Formula & Symmetry & System & Functional & Remark & EA [eV] \\
\hline
NdP5 & P21/m & (110) surface, ending in half a plane of P over NdP, from the bulk band edges & DFT (r2SCAN) & 4f levels left out & 4.44 \\
Al$_{2}$GeTe & I-42d & (110) slab, Al-terminated, with GeTe beneath, from the bulk band edges & r2SCAN+rVV10 & - & 3.77 \\